DFT results

crystal; space group; case; method; result
In1 N6 Sc2 Y3; P2/m, monoclinic; neutral scandium antisite on the yttrium site (Sc_Y) (site 1 of 2), calculated in a cell of 24 atoms; GW (G0W0 from PBE); "computed largest energy gap near the Fermi level 1.133 eV; computed E_gap (HOMO-LUMO) 1.133 eV"
double perovskite Ca2AlNbO6(010) surface; -; 10.8 Å thin film; DFT-PBEsol; electron affinity χ 3.13 eV
TaN; I41md; (110) surface, 13.3 Å film; HISS+SOC; ionisation energy 3.09 eV
La2OS2; Ibam; As substituting for O, 1 in 6; MACE-MPA-0 (machine-learned potential); energy of substitution 7.50 eV